Q: What does DFT (LDA) give for the neutral arsenic vacancy in GaAl3N3As [P3m1] (32-atom cell, from the pure elements) (remark: doubtful: it includes the strain energy of another functional's geometry)?
A: The E_f is -0.23 eV.

Q: What does rVV10 give for a 2D slab of InTaOBr4 [C2] (2 layers)?
A: The mean nearest-neighbour distance is 2.509 Å, the thickness between the outermost atoms is 9.960 Å and the mean spacing of neighbouring layers is 6.273 Å.

Q: What does HISS give for a neutral O interstitial in Mg3CdZn3O7 [Cm] (28-atom cell)?
A: The calculated largest energy gap near the Fermi level is 3.910 eV and the calculated E_LUMO − E_HOMO is 3.910 eV.

Task: estimate the DFT (r2SCAN) result for ordered Si0.5Sn0.375Ge0.125 [P-43m].
Answer: density of states within about 0.4 eV of the Fermi energy 0.023 states/eV per atom

Task: estimate the hybrid DFT (HSE06) result for the (0 1 0) surface of thallous triiodide (TlI3) [Pnma] (9.3 Å film).
Answer: ionization potential (IP) 6.59 eV

Q: What does PET-MAD-S 1.6 (machine-learned potential) give for Sc3Pt3CuGe2 (10-10) [P-62m] (17.0 Å film)?
A: The E_surf is 1.87 J m⁻².

Q: What does SOGGA give for the (100) surface of perovskite LuGaO3 [Pnma] (8.3 Å film) (remark: doubtful: it includes the strain energy of another functional's geometry)?
A: The E_surf is 1.45 J m⁻².

Task: estimate the DFT (LDA) result for substitutional phosphorus on the tellurium site (next to 3 Mn and 1 Pd) in MnPdTe2 [R3m] (1 in 14) (remark: doubtful: it includes the strain energy of another functional's geometry).
Answer: substitutional energy 0.24 eV

Q: What does DFT (r2SCAN) give for Ni6Ga8Al [R-3]?
A: The density of states within about 0.4 eV of the Fermi energy is 0.264 states/eV per atom.

Q: What does hybrid DFT (HSE06) give for neutral carbon in an interstitial position in LuPtAl [Pnma] (24-atom cell, from the pure elements) (remark: doubtful: it includes the strain energy of another functional's geometry)?
A: The E_f is 1.70 eV.

Task: estimate the TM result for Ba3LaS4 [P2/c].
Answer: density of states within about 0.4 eV of the Fermi energy 0.295 states/eV per atom

Q: What does optB88-vdW give for Ca2Pt2Ge (1 0 0) [Fdd2] (9.7 Å film) (remark: doubtful: it includes the strain energy of another functional's geometry)?
A: The E_surf is 1.23 J m⁻².

Q: What does HSE12 give for substitutional gadolinium on the yttrium site in Y2ScIn3Se6 [C2/m] (1 in 6) (remark: doubtful)?
A: The calculated E_LUMO − E_HOMO is 1.178 eV.

Task: estimate the DFT-PBEsol result for WMo3 [Fm-3m].
Answer: calculated band gap Eg 0.00 eV

Task: estimate the BLYP result for the (10-10) surface of BaPdAg2In4 [R-3m] (5.4 Å film).
Answer: calculated band gap Eg 0.00 eV

Task: estimate the r2SCAN+SOC result for YPt2Si (1 0 0) [Pnma] (7.3 Å film).
Answer: density of states within about 0.2 eV of the Fermi energy 0.671 states/eV per atom

Task: estimate the PET-MAD-S 1.6 (machine-learned potential) result for S substituting for Te in Hf5Te4 [I4/m] (1 in 12).
Answer: substitutional energy -0.94 eV

Task: estimate the DFT (r2SCAN) result for substitutional antimony on the tellurium site in Mg2Cd2S3Te [P3m1] (1 in 4) (remark: doubtful: the moment doesn't fit the electron count, so bands are partly filled on this k-mesh).
Answer: total spin magnetic moment of the cell 0.556 μB and highest spin moment of any atom 0.167 μB

Q: What does r2SCAN+D3(BJ) give for P substituting for Se (site 1 of 4) in HfSn3Se8 [P-1] (1 in 16) (remark: doubtful: the moment doesn't fit the electron count, so bands are partly filled on this k-mesh)?
A: The calculated E_LUMO − E_HOMO is 0.000 eV.

Task: estimate the DFT-PBEsol result for neutral interstitial zinc in Cd2HgZn3Se6 [P3m1] (36-atom cell, from the pure elements).
Answer: E_f 1.79 eV

Task: estimate the vdW-DF-cx result for a neutral H vacancy (3-fold site) in CsPH [P1] (36-atom cell) (remark: doubtful).
Answer: calculated largest energy gap near the Fermi level 0.863 eV

Q: What does r2SCAN+SOC give for substitutional hafnium on the molybdenum site in molybdenum monophosphide (MoP) [P3m1] (1 in 18)?
A: The density of states within about 0.4 eV of the Fermi energy is 0.409 states/eV per atom.

Task: estimate the r2SCAN+SOC result for substitutional phosphorus on the arsenic site (4-fold site) in LaCoNiAs2 [Cmme] (1 in 12).
Answer: substitutional energy -0.53 eV

Q: What does BEEF-vdW give for NiSe4S2F2 [Cm]?
A: The hole effective mass mh* harmonically averaged over directions is 0.917 mₑ.